Experiment gives SnO2 (rutile, P42/mnm) an electron affinity of 4.5 eV (approximate, from conduction band minimum versus vacuum). When the (110) surface of rutile SnO2 (P42/mnm) (13.5 Å film) is calculated with r2SCAN, the CBM depth below vacuum is 6.47 eV.